Calculated properties

compound; space group; case; theory; remark; result
Pna21 ZnCl2(010) on R-3m CdCl2(0001); -; -; r2SCAN+rVV10; -; "W_sep 0.143 J/m²; shortest interatomic distance across the interface 3.40 angstrom; dipole-induced potential shift at the interface 0.285 eV"
hexagonal WSe₂ (0001) on rhombohedral Ga₂O₃ (0001); -; -; r2SCAN+rVV10; -; "W_sep 0.455 J/m²; shortest interatomic distance across the interface 2.90 angstrom; dipole-induced potential shift at the interface -0.740 eV"
face-centered cubic Ag (111) on SiC (110) [F4̄3m]; -; -; r2SCAN+rVV10; this method failed a lab check: work of separation; W_sep 1.86 J/m²
cubic NaF (100) on cubic NaCl (100); -; -; r2SCAN+rVV10; -; "W_sep 0.234 J/m²; shortest interatomic distance across the interface 2.62 angstrom; dipole-induced potential shift at the interface -0.369 eV"
Au₃Tl gate on amorphous ZrO₂; -; -; r2SCAN with HSE06 band edges; "a learned potential made the glass; doubtful"; Schottky barrier height for holes 3.49 eV
Mo on top of In₂AsP (001); -; -; r2SCAN with HSE06 band edges; "this method failed a lab check: a barrier's change between two contacts on one III–V crystal; this method failed a lab check: a barrier's change between two nitrides or other such compounds on Si or Ge"; "Schottky barrier height for electrons -0.0500 eV; Schottky barrier height for holes 0.801 eV"
cubic Nb₃Pt (100) on rhombohedral InF₃ (101̄4); -; -; r2SCAN+rVV10; this method failed a lab check: work of separation; W_sep 2.84 J/m²
cubic CaO (100) on cubic SiC₂N₄ (100); -; -; r2SCAN+rVV10; -; "shortest interatomic distance across the interface 1.65 angstrom; dipole-induced potential shift at the interface -4.75 eV"
B1 CdO (100)/tetragonal WO₃ (001) interface; -; -; r2SCAN+rVV10 with HSE06 band edges; -; "valence band offset E_v(CdO) − E_v(WO₃) 1.15 eV; conduction band offset E_c(CdO) − E_c(WO₃) 0.363 eV"
Fm-3m Al(111) on P-3m1 La2O2S(0001), fit 4; -; -; r2SCAN+rVV10 with HSE06 band edges; this method failed a lab check: a barrier's change between two metals on one substrate; "Schottky barrier height for electrons 0.769 eV; Schottky barrier height for holes 3.31 eV"
Cmcm NaAlF4(010) on Pnma MoO3(100); -; -; r2SCAN+rVV10; -; "W_sep 0.227 J/m²; shortest interatomic distance across the interface 2.42 angstrom; dipole-induced potential shift at the interface 0.129 eV"
Fe₂AcBaO₅; P4/mmm, no. 123; -; r²SCAN; -; cell volume per atom 14 Å^3/atom
cubic AlAs (110) on monoclinic Ga₂O₃ (100); -; -; r2SCAN+rVV10; -; "W_sep 0.832 J/m²; shortest interatomic distance across the interface 1.82 angstrom; dipole-induced potential shift at the interface 0.577 eV"
trigonal SiTe₂ (0001) on cubic ZnS (110), coincidence cell 4; -; -; r2SCAN+rVV10; -; "shortest interatomic distance across the interface 3.58 angstrom; dipole-induced potential shift at the interface -0.110 eV"
ML WS₂ supported on ZrSiTe; -; -; r2SCAN+rVV10; -; "unrelaxed W_sep 0.287 J/m²; interfacial spacing 3.52 angstrom; contact work function 4.89 eV; vacuum level change (sheet-covered minus bare surface) 0.0577 eV"
face-centered cubic Pd (111) on hexagonal WN (0001), coincidence cell 3; -; -; r2SCAN+rVV10; -; "W_sep 5.43 J/m²; shortest interatomic distance across the interface 2.45 angstrom; Φ(Pd) − Φ(WN) -0.0381 eV"
P-4m2 InGaAs2(001) [zincblende (100)] on F-43m InP(100), fit 2; -; -; r2SCAN+rVV10 with HSE06 band edges; -; "valence band offset E_v(InGaAs₂) − E_v(InP) 0.488 eV; conduction band offset E_c(InGaAs₂) − E_c(InP) -0.334 eV"
Fm-3m CaSe(100) on Fm-3m GeTe(100), fit 2; -; -; r2SCAN+rVV10 with HSE06 band edges; -; "valence band offset E_v(CaSe) − E_v(GeTe) -1.27 eV; conduction band offset E_c(CaSe) − E_c(GeTe) 1.29 eV"
Ti₉C₇; P3̄1m, no. 162; partner: Ru(0001); r2SCAN+rVV10; -; "adhesion energy per unit area on Ru(0001) calculated with r2SCAN+rVV10 5.66 J/m²; adhesion-to-cohesion ratio for contact with ruthenium (0001) at the r²SCAN-rVV10 level 0.88"
rhombohedral Sb₂Te₃ (0001)/hexagonal MoTe₂ (0001) interface; -; -; r2SCAN+rVV10 with HSE06 band edges; -; "valence band offset E_v(Sb₂Te₃) − E_v(MoTe₂) 0.506 eV; conduction band offset E_c(Sb₂Te₃) − E_c(MoTe₂) -0.491 eV"
orthorhombic ScGe₂ (010) on hexagonal GaN (112̄0); -; -; r2SCAN+rVV10; this method failed a lab check: work of separation; W_sep 2.90 J/m²
W(110) on Hf-ended SrHfO3(101) (orthorhombic perovskite structure); -; -; r2SCAN+rVV10 with HSE06 band edges; -; Schottky barrier height for electrons 1.99 eV
Fd-3m PrPt2(110) on F-43m GaAs(110); -; -; r2SCAN+rVV10; -; "shortest interatomic distance across the interface 2.41 angstrom; dipole-induced potential shift at the interface -0.539 eV"
cubic CaF₂ (110)/orthorhombic Bi₂MoO₆ (120) interface; -; -; r2SCAN+rVV10 with HSE06 band edges; -; "valence band offset E_v(CaF₂) − E_v(Bi₂MoO₆) -2.48 eV; conduction band offset E_c(CaF₂) − E_c(Bi₂MoO₆) 3.97 eV"
cubic NaCl (110) on orthorhombic LaGaO₃ (100); -; -; r2SCAN+rVV10; -; "W_sep 0.964 J/m²; shortest interatomic distance across the interface 2.30 angstrom; dipole-induced potential shift at the interface -0.185 eV"
tetragonal CdSnP₂ (110)/cubic InP (110) interface; -; -; r2SCAN+rVV10 with HSE06 band edges; -; "valence band offset E_v(CdSnP₂) − E_v(InP) 0.0387 eV; conduction band offset E_c(CdSnP₂) − E_c(InP) -0.144 eV"
cubic BaTe (100) on cubic GeTe (111); -; -; r2SCAN+rVV10; -; "W_sep 0.446 J/m²; shortest interatomic distance across the interface 2.87 angstrom; dipole-induced potential shift at the interface -0.935 eV"
bilayer AlOCl; -; -; r2SCAN+rVV10; -; "work of separation W_sep 0.231 J/m²; in-plane interlayer spring constant per unit area (k_∥) 18.7 GPa/nm; interlayer gap d_gap (nucleus to nucleus) 2.81 angstrom"
cubic Fe (100) on B1 LiF (100); -; -; r2SCAN+rVV10 with HSE06 band edges; this method failed a lab check: a barrier's change between two metals on one substrate; "Schottky barrier height for electrons 4.44 eV; Schottky barrier height for holes 7.41 eV"
Fm-3m NaF(100) on Fm-3m BaS(100); -; -; r2SCAN+rVV10; -; "W_sep 0.337 J/m²; shortest interatomic distance across the interface 2.84 angstrom; dipole-induced potential shift at the interface -0.686 eV"
rutile-type RuO₂ (110) on tetragonal MgF₂ (110); -; -; r2SCAN+rVV10 with HSE06 band edges; this method failed a lab check: a barrier's change between two metals on one substrate; "Schottky barrier height for electrons 4.76 eV; Schottky barrier height for holes 4.87 eV"
cubic BN (110) on rhombohedral B (112̄0); -; -; r2SCAN+rVV10; -; "W_sep 1.55 J/m²; shortest interatomic distance across the interface 1.60 angstrom; dipole-induced potential shift at the interface -1.11 eV"